First-principles data

Q: What does ωB97M(2)//PBE0-D3(BJ) give for the gas-phase reaction V(OiPr)4 → VH(OiPr)3 + Me2CO (remark: not checked against measurements; the saddle lies below the separated products)?
A: The activation enthalpy at 298 K (one step) is 182.1 kJ/mol.

Task: estimate the ωB97M-V//ωB97X-D3(BJ) result for the gas-phase abstraction Nb((CH3)3CN)(N(CH3)2)3 + H → Nb(CH3C(CH2)(CH3)N)(N(CH3)2)3 + H2 (remark: this method missed its lab check on activation energies).
Answer: activation enthalpy at 298 K (from separated reactants, doublet path) 42.2 kJ/mol

Task: estimate the PBE0-D3(BJ) result for the gas-phase reaction Mo(NEtMe)5 → MoH(NEtMe)4 + MeN=CHMe (remark: not checked against measurements).
Answer: activation enthalpy at 298 K (one step) 127.5 kJ/mol and activation entropy at 298 K and 1 bar (one step) -20 J/(mol K)

Task: estimate the r²SCAN-D4//ωB97M-V result for the gas-phase reaction MoO2HF → MoO2 + HF (remark: not checked against measurements; the saddle lies below the separated products; the program warned about an electronic state; the products need a change of spin).
Answer: activation enthalpy at 298 K (one step) 284.5 kJ/mol

Q: What does PBE0-D3(BJ) give for the gas-phase reaction InEt3 + H2S → InEt2(SH) + C2H6 (remark: not checked against measurements; the barrier from the reactants' complex may be much higher)?
A: The activation enthalpy at 298 K (one step, from separated reactants) is 11.9 kJ/mol and the activation entropy at 298 K and 1 bar (one step, from separated reactants) is -164 J/(mol K).

Task: estimate the r²SCAN-D4//ωB97X-D3(BJ) (ωB97X-V for some structures) result for the gas-phase protolysis Ru(C2H5)Cp(CO)2 + HCl → Ru(C2H5)Cl(CO)2 + CpH (remark: the same calculation in ωB97M-V missed its lab check on activation energies; part of the path wasn't followed, so the barrier may be higher; a lower saddle may exist).
Answer: activation enthalpy at 298 K (from separated reactants, singlet path) 101.4 kJ/mol

Task: estimate the ωB97M-V//ωB97X-D3(BJ) result for the gas-phase oxidative addition of CH4 to Ni(CO)3 to form NiH(CH3)(CO)3 (remark: this method missed its lab check on activation energies; a far lower saddle may exist).
Answer: activation enthalpy at 298 K (from separated reactants, singlet path) 224.4 kJ/mol

Task: estimate the r²SCAN-D4//PBE0-D3(BJ) result for the gas-phase reaction BH2(OiPr) → BH + iPrOH (remark: not checked against measurements; the saddle lies below the separated products).
Answer: activation enthalpy at 298 K (one step) 447.9 kJ/mol

Task: estimate the CCSD(T)//PBE0-D3(BJ) result for the gas-phase reaction Zn(acac)2 + HF → ZnF(acac) + Hacac (acac: acetylacetonato) (remark: not checked against measurements; the saddle lies below the separated products; the barrier from the reactants' complex may be much higher).
Answer: activation enthalpy at 298 K (one step, from separated reactants) 11.0 kJ/mol

Task: estimate the CCSD(T)//PBE0-D3(BJ) result for the gas-phase reaction ZnF2 + H2S → ZnF(SH) + HF (remark: not checked against measurements; the reactants first form a complex; the barrier from the reactants' complex may be much higher).
Answer: activation enthalpy at 298 K (one step, from separated reactants) -15.5 kJ/mol

Task: estimate the CCSD(T)//PBE0-D3(BJ) result for the gas-phase reaction BiF3 + NH3 → BiF2(NH2) + HF (remark: not checked against measurements; the saddle lies below the separated products; the barrier from the reactants' complex may be much higher).
Answer: activation enthalpy at 298 K (one step, from separated reactants) 9.4 kJ/mol

Task: estimate the PBE0-D3(BJ)//ωB97X-D3(BJ) result for the gas-phase reaction HfCpCl3 + Si(NH2)4 → Hf(NH2)CpCl2 + SiCl(NH2)3 (second reactant: a molecular model of an amino group; surface modeled: silicon nitride) (remark: not checked against measurements; the saddle lies below the separated products; another of the model's groups binds in the highest saddle, which may lie too low).
Answer: activation enthalpy at 298 K (from separated reactants, singlet path) -24.9 kJ/mol